Simulation summary

crystal, symmetry, system, theory, calculated energy gap [eV]
PtCoNi2Si2, P4mm, -, DFT-HSE06, 0.00
orthorhombic CoCu5Ti6, "Cmm2, no. 35", -, DFT-HSE06, 0.00
tetragonal COTi2, "P4/mmm, no. 123", -, PBEsol+DMFT, 0.00
CsAuSe2S, C2/c, "(001) surface, 14.1 Å film", DFT-HSE06, 2.53
trigonal Al3Co2, "P-3m1, no. 164", -, DFT-HSE06, 0.00
monoclinic BaCrO4Sr, "P21/m, no. 11", "(010)-oriented surface, 5.8 Å film", HISS, 4.12
LiO2, Pa-3, "(001) surface, 9.6 Å film", r²SCAN+D4, 0.37
tetragonal Co4P2Zr, "P42/mnm, no. 136", "(001)-oriented surface, 8.7 Å film", PBEsol+DMFT, 0.00
AgAu4Sn, -, "thin film exposing the (010) face, about 13 Å thick (on the ordered crystal's own axes), with Co for the outermost Au", DFT-HSE06, 0.00
orthorhombic Fe3Ge, "Cmcm, no. 63", -, DFT-PBEsol, 0.00
SrPb2F6, Immm, "(001) surface, 18.6 Å film", sX-LDA, 5.35
AlMoTi2, -, "thin film exposing the (110) face, about 14 Å thick, with Nb for the outermost Ti", DFT-HSE06, 0.00